DFT results

Task: estimate the PET-OMAD, harmonic (on a structure that the potential relaxed and DFT didn't) result for IBr₂Cl [Pmma, orthorhombic].
Answer: wavenumber of the lowest-lying q = 0 optical phonon computed with an ML potential (negative for an unstable mode) 26 1/cm, maximum phonon frequency at Γ from a machine-learned interatomic potential (no NAC) 261 1/cm, lowest cell-doubling zone-boundary phonon frequency (MLIP, imaginary modes shown as negative) 12 1/cm, largest imaginary phonon frequency from a machine-learning potential (given as negative, 0 if none) 0 1/cm, highest phonon frequency from a machine-learned interatomic potential 261 1/cm and MLIP-predicted mean phonon wavenumber 106 1/cm

Task: estimate the a learned potential, harmonic, on a structure that the potential relaxed and DFT didn't result for KZn₃Bi₃ [Pm3̄n, cubic] (element: K).
Answer: wavenumber of the lowest-lying q = 0 optical phonon computed with an ML potential (negative for an unstable mode) -56 1/cm, maximum phonon frequency at Γ from a machine-learned interatomic potential (no NAC) 196 1/cm, lowest cell-doubling zone-boundary phonon frequency (MLIP, imaginary modes shown as negative) -56 1/cm, largest imaginary phonon frequency from a machine-learning potential (given as negative, 0 if none) -56 1/cm and highest phonon frequency from a machine-learned interatomic potential 196 1/cm